DFT results

At the PBEsol+DMFT level, D022-Mn$_3$Ga (space group I4/mmm, No. 139) (uniaxially strained by -2% along [001]) shows a largest lasting magnetic moment of any d shell in the paramagnetic regime of 2.893 μ_B and a max. d-shell μ$_{inst}$ of 3.243 μ_B.

According to PBEsol+DMFT, tetragonal TiAg$_2$ (space group I4/mmm, No. 139) has a largest lasting magnetic moment of any d shell in the paramagnetic regime of 0.612 μ_B, a max. d-shell μ$_{inst}$ of 1.777 μ_B and a quasi-particle mass in units of the bare band mass of 1.714.

According to PBEsol+DMFT, ZrRu2Ge (space group Fm-3m) has a largest lasting magnetic moment of any d shell in the paramagnetic regime of 0.000 μ_B and a max. d-shell μ$_{inst}$ of 1.443 μ_B.

At the PBEsol+DMFT level, cubic CrGe (chromium monogermanide) (space group P2$_1$3, No. 198) ((001) in-plane biaxial strain of +1.5%, no out-of-plane cell relaxation) shows a largest lasting magnetic moment of any d shell in the paramagnetic regime of 1.502 μ_B, a max. d-shell μ$_{inst}$ of 2.513 μ_B and a quasi-particle mass in units of the bare band mass of 2.981.

At the PBEsol+DMFT level, B19 TiAu ((001) in-plane biaxial strain of +1.5%, no out-of-plane cell relaxation) shows a largest lasting magnetic moment of any d shell in the paramagnetic regime of 0.621 μ_B, a max. d-shell μ$_{inst}$ of 1.756 μ_B and a quasi-particle mass in units of the bare band mass of 1.652.

According to PBEsol+DMFT, tetragonal Ti$_8$Mo$_2$NiPt (space group I4/mmm, No. 139) (-0.75% equibiaxial strain in (100)) has a largest lasting magnetic moment of any d shell in the paramagnetic regime of 0.172 μ_B, a max. d-shell μ$_{inst}$ of 1.754 μ_B and a quasi-particle mass in units of the bare band mass of 1.182.

According to PBEsol+DMFT, rhombohedral MgVI$_4$ (space group R$\bar{3}$m, No. 166) (ε = +3.6% along [11$\bar{2}$0], all other strain components zero) has a largest lasting magnetic moment of any d shell in the paramagnetic regime of 3.026 μ_B and a max. d-shell μ$_{inst}$ of 3.112 μ_B.

At the PBEsol+DMFT level, tetragonal TaFePtPd (space group I$\bar{4}$m2, No. 119) shows a largest lasting magnetic moment of any d shell in the paramagnetic regime of 1.919 μ_B, a max. d-shell μ$_{inst}$ of 2.368 μ_B and a quasi-particle mass in units of the bare band mass of 3.642.

At the PBEsol+DMFT level, rhombohedral Sr$_2$CoCu (space group R3m, No. 160) shows a largest lasting magnetic moment of any d shell in the paramagnetic regime of 0.492 μ_B, a max. d-shell μ$_{inst}$ of 1.369 μ_B and a quasi-particle mass in units of the bare band mass of 1.622.

According to PBEsol+DMFT, tetragonal Nb$_5$Fe (space group P4/mmm, No. 123) has a largest lasting magnetic moment of any d shell in the paramagnetic regime of 0.635 μ_B, a max. d-shell μ$_{inst}$ of 1.939 μ_B and a quasi-particle mass in units of the bare band mass of 1.368.

At the PBEsol+DMFT level, SrTiF5 (space group C2/c) shows a largest lasting magnetic moment of any d shell in the paramagnetic regime of 0.987 μ_B and a max. d-shell μ$_{inst}$ of 1.216 μ_B.

According to PBEsol+DMFT, V4ReCu3As4 (space group I4mm) has a largest lasting magnetic moment of any d shell in the paramagnetic regime of 0.251 μ_B, a max. d-shell μ$_{inst}$ of 1.843 μ_B and a quasi-particle mass in units of the bare band mass of 1.238.

At the PBEsol+DMFT level, FeCo2AlC (space group P4/mmm) (-1% biaxial strain in the (100) plane) shows a largest lasting magnetic moment of any d shell in the paramagnetic regime of 0.604 μ_B, a max. d-shell μ$_{inst}$ of 1.805 μ_B and a quasi-particle mass in units of the bare band mass of 1.843.

According to PBEsol+DMFT, cubic NiGaP (space group F$\bar{4}$3m, No. 216) has a largest lasting magnetic moment of any d shell in the paramagnetic regime of 0.033 μ_B, a max. d-shell μ$_{inst}$ of 0.979 μ_B and a quasi-particle mass in units of the bare band mass of 1.112.

According to PBEsol+DMFT, trigonal MgLuNi$_2$P$_2$ (space group P$\bar{3}$m1, No. 164) (in the MgLaNi$_2$P$_2$ lattice) has a largest lasting magnetic moment of any d shell in the paramagnetic regime of 0.078 μ_B, a max. d-shell μ$_{inst}$ of 0.951 μ_B and a quasi-particle mass in units of the bare band mass of 1.276.

According to PBEsol+DMFT, tetragonal Ni$_2$AuIn (space group P4/mmm, No. 123) has a largest lasting magnetic moment of any d shell in the paramagnetic regime of 0.084 μ_B, a max. d-shell μ$_{inst}$ of 0.976 μ_B and a quasi-particle mass in units of the bare band mass of 1.477.

At the PBEsol+DMFT level, tetragonal Ti$_3$RuPd$_4$ (space group P4/mmm, No. 123) shows a largest lasting magnetic moment of any d shell in the paramagnetic regime of 0.151 μ_B, a max. d-shell μ$_{inst}$ of 1.596 μ_B and a quasi-particle mass in units of the bare band mass of 1.136.

According to PBEsol+DMFT, tetragonal Sr$_4$Mn$_4$Sn$_3$Ge (space group I4mm, No. 107) (remark: not the ground state) has a largest lasting magnetic moment of any d shell in the paramagnetic regime of 3.501 μ_B and a max. d-shell μ$_{inst}$ of 3.640 μ_B.

According to PBEsol+DMFT, tetragonal RuPt (space group P4/nmm, No. 129) has a largest lasting magnetic moment of any d shell in the paramagnetic regime of 0.117 μ_B, a max. d-shell μ$_{inst}$ of 1.596 μ_B and a quasi-particle mass in units of the bare band mass of 1.130.

At the PBEsol+DMFT level, InTiZnGa (space group Pmmm) shows a largest lasting magnetic moment of any d shell in the paramagnetic regime of 0.123 μ_B, a max. d-shell μ$_{inst}$ of 1.685 μ_B and a quasi-particle mass in units of the bare band mass of 1.160.

According to PBEsol+DMFT, OsPdAs (space group F-43m) has a largest lasting magnetic moment of any d shell in the paramagnetic regime of 0.000 μ_B, a max. d-shell μ$_{inst}$ of 0.783 μ_B and a quasi-particle mass in units of the bare band mass of 1.007.

At the PBEsol+DMFT level, NbP (space group Pnma) (on the lattice of WP) shows a largest lasting magnetic moment of any d shell in the paramagnetic regime of 0.034 μ_B, a max. d-shell μ$_{inst}$ of 1.708 μ_B and a quasi-particle mass in units of the bare band mass of 1.076.

At the PBEsol+DMFT level, tetragonal ordered Ta$_{0.6}$Nb$_{0.4}$ (space group I4/mmm, No. 139) shows a largest lasting magnetic moment of any d shell in the paramagnetic regime of 0.148 μ_B, a max. d-shell μ$_{inst}$ of 1.737 μ_B and a quasi-particle mass in units of the bare band mass of 1.051.

According to PBEsol+DMFT, tetragonal Rh$_2$ZnAl (space group P4/mmm, No. 123) has a largest lasting magnetic moment of any d shell in the paramagnetic regime of 0.042 μ_B, a max. d-shell μ$_{inst}$ of 1.093 μ_B and a quasi-particle mass in units of the bare band mass of 1.103.